DFT results

Compound & Space group & Case & Theory & Remark & Result & experiment \\
\hline
CO$_2$ adsorbed on CH$_3$-terminated Si(111), with one CH$_3$ on each top Si atom & - & 0.87 intact molecules per nm² & ωB97M-V//r2SCAN+rVV10 & not checked against measurements; at best metastable, as a reacted form is lower in r2SCAN+rVV10 & adsorption energy (negative if bound) -0.16 eV & - \\
amorphous ternary oxide containing indium and gallium in a mole ratio of 3 to 1 & - & O atom (bonded to 2 In and 1 Ga; 2.58 Å from the defect) at interstitial H (charge -1; as a hydroxyl; nearest metals Ga at 2.4 Å, Ga at 2.5 Å, In at 2.7 Å, Ga at 2.8 Å and In at 3.0 Å) & LAK on r2SCAN geometries & such values missed their lab check; a learned potential made the glass; it may ionize in a larger cell; metals trap two of the electrons, and in HSE06 such forms are almost never as stable as charge +1; includes a lasting rearrangement of the glass & quadrupole coupling C_Q of ¹⁷O 4.24 MHz & - \\
the midpoint of the slip by 1/3[1-100] on (0001) in a random hcp Ru0.917W0.083 alloy & - & without segregation & RPBE on r2SCAN geometries & not checked against measurements & generalized stacking fault energy 829 mJ/m² & - \\
cubic Ni$_3$Si (trinickel silicide) & Pm-3m & carbon interstitial, most favorable position, C 6-fold coordinated by Ni & r²SCAN & - & shortest C-Ni distance 1.80 Å; distance of C from the nearest ideal Ni site 1.73 Å & - \\
a-InGaZnO (In:Ga:Zn = 4:2:3) & - & O atom (bonded to 2 In and 2 Ga; 3.22 Å from the defect) at an O vacancy (charge 0; the missing O was bonded to 2 In and 1 Ga; nearest metals Ga at 1.4 Å, In at 1.8 Å, In at 2.3 Å, Zn at 2.7 Å and Zn at 3.4 Å) & r²SCAN & not checked against measurements; a learned potential made the glass; with the core hole its sign may differ & initial-state O 1s binding-energy shift (relative to its element's mean in the defect-free film) 0.34 eV; initial-state O 1s binding-energy shift (relative to the same atom without the defect) -0.26 eV & - \\
amorphous HfO2 with 6.7 OH per nm², carrying the product of O-H* + RuO4 → O-RuO3(OH)* & - & reaction RuO3(OH)* + H2 → (RuO3(OH)·H2)* (with its H-H bond parted), 1.19 nm² supercell & rev-vdW-DF2//r2SCAN+rVV10 & not checked against measurements; one patch of a glass that a learned potential made & activation barrier (from the adsorbed state) 0.19 eV; transition-state energy (relative to the separated reactants) 0.08 eV; reaction energy (from the separated reactants to the adsorbed products) -3.05 eV & - \\
wurtzite aluminum nitride & P6$_3$mc & argon interstitial & HSE & the carriers may be the host's own; a lower state may be missing; not converged with the cell's size; this method missed its lab check on levels & emission width at 300 K (electron capture at charge +1) 0.77 eV & - \\
L12 YPd$_3$ & - & - & RPBE & - & lattice constant a 4.169 Å & a = 4.076 Å (ordered Cu3Au type) \\
rhombohedral antimony tritelluride & - & molybdenum-on-antimony substitution & r2SCAN+rVV10 & - & distance from the Mo atom to its nearest neighbour, Te (charge 0) 2.84 Å; displacement of the Mo atom from the lattice site (charge 0) 0.23 Å & - \\
Cu_i in amorphous La$_2$Si$_2$O$_7$ & - & net charge +1, mean of per-cell minimum-energy sites & r²SCAN & this method missed its lab check; a learned potential made the glass & distance from Cu to its nearest atom 1.82 Å & - \\
Cl⁻ production by DEA to gas-phase LaCl$_2$(SH) with LaCl(SH) as the neutral fragment & - & - & PBE0-D3(BJ)//ωB97X-D3(BJ) & not checked against measurements & thermochemical threshold energy at 0 K 1.74 eV & - \\
a-InGaZnO (In:Ga:Zn = 1:1:2) & - & In atom (neighbours O at 2.03, 2.05, 2.06, 2.17 and 2.37 Å; nearest metal Zn at 3.23 Å; 3.92 Å from the defect) at an O vacancy (charge +1; the missing O was bonded to 1 In, 1 Ga and 2 Zn; nearest metals Zn at 2.2 Å, Ga at 2.3 Å, In at 2.5 Å, Zn at 2.7 Å and Zn at 2.9 Å) & HSE06 on r2SCAN geometries & a learned potential made the glass; this form is never the stable one in HSE06 & net s spin on the atom (in its PAW sphere) 0.002 electrons; net p spin on the atom (in its PAW sphere) -0.001 electrons; net d spin on the atom (in its PAW sphere) 0.001 electrons & - \\
Al(CH$_3$)$_2$Cl on the Al-terminated (001) surface of θ-phase CuAl$_2$ & - & - & rev-vdW-DF2 & this method missed its lab check & adsorption energy (negative if bound) -1.33 eV; formation energy (against Al(s), CH4(g), HCl(g) and H2(g)) -1.18 eV & - \\
amorphous ternary oxide containing indium and zinc in a mole ratio of 1 to 5 & - & O atom (bonded to 2 In and 3 Zn; 3.76 Å from the defect) at interstitial H (charge +1; as a hydroxyl; nearest metals Zn at 2.4 Å, Zn at 2.5 Å, Zn at 2.5 Å, Zn at 2.6 Å and Zn at 2.7 Å) & LAK on r2SCAN geometries & such values missed their lab check; a learned potential made the glass; includes a lasting rearrangement of the glass & quadrupole coupling C_Q of ¹⁷O -1.46 MHz & - \\
SiMe3(NMe2) adsorbed on hydroxylated rutile SnO2(110), with 4.7 terminal OH and 4.7 bridging OH per nm² & - & 0.78 intact molecules per nm² & rev-vdW-DF2//r2SCAN+rVV10 & not checked against measurements; depends on the slab's thickness & adsorption energy (negative if bound) -0.72 eV & - \\
H⁺ fragment ion production via e⁻ + HfH$_3$(SH) → HfH$_2$(SH) + H⁺ + 2e⁻ in the gas phase & - & - & B2GP-PLYP-D3(BJ)//ωB97X-D3(BJ) & not checked against measurements & thermochemical threshold energy at 0 K 16.86 eV & - \\